Within HSE06 hybrid DFT, polar orthorhombic (Pca21) ZrO2 with Y on 12.5% of the cation sites and compensating vacancies on 3.12% of the O sites, with the dopants filling adjacent cation planes in turn, normal to the polar phase's c axis (stress-free, Zr28Y4O62 cell, single domain, axis 1 the long one and 3 along the polarization as counted from fluorite) (remark: not checked against measurements; the polar phase is strongly distorted) is found to have a piezoelectric constant d31 of 1.7 pm/V, a piezoelectric constant d32 of -3.5 pm/V, a piezoelectric constant d15 of 1.2 pm/V and a piezoelectric constant d24 of 13.7 pm/V. Sc-doped polar orthorhombic ZrO2 (Pca2₁) with Sc on 18.8% of cation sites and charge-compensating vacancies on 4.69% of O sites (stress-free, one quasi-random Zr26Sc6O61 cell, single domain, axis 1 the long one and 3 along the polarization as counted from fluorite) was studied in r2SCAN meta-GGA (remark: not checked against measurements; a more distorted form of the stress-free polar phase is lower), where its piezoelectric constant d31 equals 15.1 pm/V, its piezoelectric constant d32 equals -7.0 pm/V, its piezoelectric constant d15 equals 11.9 pm/V and its piezoelectric constant d24 equals 46.3 pm/V. Within HSE06 hybrid DFT, wurtzite AlN with Mg on 33.3% of the cation sites and Ta on 16.7% of the cation sites (stress-free, one quasi-random Al24Mg16Ta8N48 cell, single domain) (remark: the same calculation in r2SCAN+rVV10 missed its lab check; uncertain, as one strain is very soft) is found to have a piezoelectric constant d31 of -12.1 pm/V and a piezoelectric constant d15 of -1.8 pm/V. Within GGA-PBEsol, Yb-doped polar orthorhombic Hf0.5Zr0.5O2 (Pca2₁) with Yb on 12.5% of cation sites and charge-compensating vacancies on 3.12% of O sites (stress-free, one quasi-random Hf14Zr14Yb4O62 cell, single domain, axis 1 the long one and 3 along the polarization as counted from fluorite) (remark: not checked against measurements) is found to have a piezoelectric constant d31 of 3.3 pm/V, a piezoelectric constant d32 of -3.6 pm/V, a piezoelectric constant d15 of 4.4 pm/V and a piezoelectric constant d24 of 11.7 pm/V.